Computed values

compound	system	method	remark	result
monoclinic HfO2(001) on amorphous SiO2	Hf atom (bonded to 5 O at 1.89 to 2.25 Å and 1 H at 2.01 Å; bonded to the added H; 1.2 Å into the monoclinic HfO2 from the interface) at interstitial H (charge -1; 0.4 Å into the monoclinic HfO2 from the interface) in a stack	PBEsol ΔSCF on HSE06 geometries	atoms' shifts narrowly missed their lab check; one small model of the interface; the frozen core made Hf's shifts 21% too large in test molecules	EB(Hf 4f, with defect) − EB(Hf 4f, same atom without defect) -0.57 eV; initial-state term of ΔEB(Hf 4f) relative to the same atom in the defect-free model -0.46 eV; final-state contribution to the Hf 4f core-level shift relative to the same atom without the defect -0.11 eV
orthorhombic Hf0.5Zr0.5O2(100) on amorphous SiO2	Hf atom (bonded to 7 O at 1.98 to 2.68 Å and 1 H at 2.04 Å; bonded to the added H; 0.8 Å into the orthorhombic Hf0.5Zr0.5O2 from the interface) at an O vacancy with added H (charge +1; 0.8 Å into the orthorhombic Hf0.5Zr0.5O2 from the interface) in a stack	r2SCAN ΔSCF on HSE06 geometries	atoms' shifts narrowly missed their lab check; one small model of the interface; the alloy is an ordered stand-in; the frozen core made Hf's shifts 21% too large in test molecules	EB(Hf 4f, with defect) − EB(Hf 4f, same atom without defect) 0.42 eV
β-silicon nitride	hafnium–hafnium defect pair (Hf_Si–Hf_Si), charge -2, atom: Hf with 5 N at 1.99 to 2.75 Å, part of the defect	PBEsol ΔSCF on r2SCAN geometries	such values missed their lab check, which had only other elements; the frozen core may make Hf's shifts 10 to 20% too large	Hf 4f core-level shift with respect to Hf_Si in the 0 charge state -1.78 eV